DFT results

DFT (LDA) gives Mo substituting for Sn in rock-salt SnSe [Fm-3m] (1 in 16) (remark: doubtful) a substitution energy of 2.4 eV.
DFT (PBEsol) predicts that Zn substituting for Mg (4-fold site) in Mg2ScCu [P4mm] (25% Zn) has a density of states within about 0.4 eV of the Fermi energy of 0.645 states/eV per atom.
DFT (LDA) predicts that orthorhombic Ga₂Au₅Ca [Immm] (remark: doubtful: it includes the strain energy of another functional's geometry) has an E_f of -0.4 eV atom⁻¹.
hybrid DFT (HSE06) gives a (001)-oriented orthorhombic GaY₂Te surface [Cmcm] (slab thickness = 4.1 Å) a density of states within about 0.2 eV of the Fermi energy of 0.470 states/eV per atom.